DFT results

GaAs, doped with 10^20.1 cm⁻³ Hg, grown at 900 °C with anion share 0.42 | VASP (PBEsol) (remark: in holes, at the solubility limit) | log10 of the doping limit per cm³ 18.80